First-principles data

Calculations on the (10-10) face of SnKAs in P63mc (7.1 Å slab) with r2SCAN meta-GGA yield an ionization potential of 3.2 eV. Calculations on a two-dimensional crystal of MoWSe4 in Pmma (2 layers thick) with optB86b-vdW yield an ionization potential of 5.2 eV. Calculations on a two-dimensional crystal of CdCl2 in R-3m (4 layers thick) with HSE06@PBE yield an ionization potential of 8.9 eV. Calculations on a two-dimensional crystal of PtZrSn2S4Se4 with HSE06 hybrid DFT yield an ionization potential of 6.5 eV. Calculations on the (100) face of GeSi4 in C2/m (hydrogen-terminated film, 5.6 Å thick) with HSE06@PBE yield an ionization potential of 5.6 eV. Calculations on the (100) face of t-ZrO2 (14.3 Å slab) with r2SCAN meta-GGA (remark: doubtful: the cells may differ in a second way, such as a distortion that only some of them made, so their differences needn't come from the stated change) yield an ionization potential of 6.1 eV. Calculations on a neutral Ga vacancy (site 3 of 3) in a sheet of GaTe (36-atom cell) with HSE03 (remark: doubtful) yield an ionization potential of 5.4 eV. Calculations on a two-dimensional crystal of SnPbCl4 with DFT (PBEsol) yield an ionization potential of 6.8 eV. Calculations on the (11-20) face of GaInPSb in P3m1 (4.2 Å slab) with r2SCAN meta-GGA yield an ionization potential of 5.5 eV. Calculations on the (010) surface of In3AsSb2 in Imm2 (13.5 Å film) with revTPSS yield an ionization potential of 4.6 eV. Calculations on a two-dimensional crystal of Ga2In2Te2SeS with r2SCAN meta-GGA yield an ionization potential of 5.8 eV. Calculations on a two-dimensional crystal of HfSSe in P-3m1 (3 layers thick) with DFT-LDA yield an ionization potential of 5.9 eV.